Calculations on Ga1 La1 Se1 Te1 (space group Pmc2₁) with PET-OMat-S (machine-learned potential) yield a formation energy of -1.26 eV/atom.
With HSE06 hybrid DFT, we obtain for MgZnSi2Sb3P (space group P1) a formation energy of -0.13 eV/atom.
Calculations on As1 Bi2 In4 P1 (space group I4̄) with DFT (PBEsol) yield a formation energy of -0.05 eV/atom.
Calculations on H5 K1 Mg1 Na2 (space group Immm) with PET-OMat-S (machine-learned potential) yield a formation energy of -0.23 eV/atom.
With DFT (PBEsol), we obtain for Nb3 Ni2 Pd1 Ti6 (space group Cmmm) (remark: doubtful: it relaxed to a cell whose proportions differ from the given one's by over 8%) a formation energy of -0.23 eV/atom.
With HSE06 hybrid DFT, we obtain for Ag4 Ba3 Se6 Sr1 (space group Cm) a formation energy of -1.38 eV/atom.
Calculations on Au1 Bi1 O1 Se1 (space group Cmme) with rMS-RPBEl (remark: doubtful: it includes the strain energy of another functional's geometry) yield a formation energy of -0.46 eV/atom.
Calculations on Br6 K2 La1 Rb1 (space group R3) with N12 yield a formation energy of -1.83 eV/atom.
With DFT (PBEsol), we obtain for CsSnO6I (space group P312) a formation energy of -1.16 eV/atom.
Calculations on L12 AlCu3 (space group Pm-3m) with DFT (PBEsol) yield a formation energy of -0.19 eV/atom. Measurements on AlCu3 (phase not stated) find a formation enthalpy of -16.8 kcal/mol (298 K).
With r²SCAN-L, we obtain for HfTa3Cr8 (space group P-4m2) a formation energy of -0.07 eV/atom.
Calculations on aluminum arsenate (space group Cmmm) with HSE06 hybrid DFT yield a formation energy of -2.08 eV/atom. Experimentally, AlAsO4 (P3121) has a formation enthalpy of -1431.1 kJ/mol (298.15 K).
Calculations on Ca1 Cu1 Ge1 (space group P6₃/mmc) with DFT (PBEsol) yield a formation energy of -0.45 eV/atom.
Calculations on Mg2NH (space group R-3m) with PET-OMAD-S (machine-learned potential) yield a formation energy of -0.59 eV/atom.
With SCAN, we obtain for Na1 Pt2 Se3 (space group R3̄m) (remark: doubtful: it includes the strain energy of another functional's geometry) a formation energy of -0.69 eV/atom.
With DFT (PBEsol), we obtain for Cs1 Na2 P1 (space group R3̄m) a formation energy of -0.26 eV/atom.
Calculations on Ca1 Si3 Zn4 (space group P4/mmm) with optB88-vdW yield a formation energy of -0.19 eV/atom.
Calculations on C4 Hf2 V1 W1 (space group Pmmm) with rSCAN (remark: doubtful: it includes the strain energy of another functional's geometry) yield a formation energy of -0.61 eV/atom.
Calculations on Ca2EuZn2Ga (space group I4/mmm) with DFT (PBEsol) yield a formation energy of -0.32 eV/atom.
With PET-MAD-S 1.6 (machine-learned potential), we obtain for Au1 C6 Cu2 Na3 (space group C2/m) a formation energy of 0.21 eV/atom.
Calculations on Cl6 Cs2 K1 Y1 (space group Fm3̄m) with HSE06 hybrid DFT (remark: doubtful: it includes the strain energy of another functional's geometry) yield a formation energy of -2.31 eV/atom.
Calculations on Au2 Ga1 Sb1 (space group R3̄m) with BEEF-vdW yield a formation energy of -0.06 eV/atom.
Calculations on Ru2IrSi3 (space group P4/mmm) with DFT (PBEsol) yield a formation energy of -0.59 eV/atom.
With DFT-LDA, we obtain for Ag1 B2 C1 Ni1 Y1 (space group I4̄m2) a formation energy of -0.28 eV/atom.
With RPA@r²SCAN, we obtain for Be1 Li1 Sb1 (space group F4̄3m) a formation energy of -0.27 eV/atom.
With optPBE-vdW, we obtain for As1 Be1 Ge1 P1 (space group I2₁2₁2₁) a formation energy of -0.25 eV/atom.
Calculations on Cu2 Ta1 W1 (space group Pm) with OFR2 yield a formation energy of 0.18 eV/atom.
Calculations on Co3Ir3Ni2Si4 (space group I-42m) with r2SCAN meta-GGA yield a formation energy of -0.32 eV/atom.
With r²SCAN+SOC, we obtain for Ti2MoAu (space group P4/mmm) a formation energy of -0.40 eV/atom.
Calculations on C1 Ge1 Si8 (space group R3m) with r2SCAN meta-GGA yield a formation energy of 0.20 eV/atom.
Calculations on As1 Br1 S1 (space group P2₁/m) with r²SCAN+D4 yield a formation energy of -0.40 eV/atom.
Calculations on Ge6 Nb1 Ta2 (space group C222) with HSE06 hybrid DFT yield a formation energy of -0.33 eV/atom.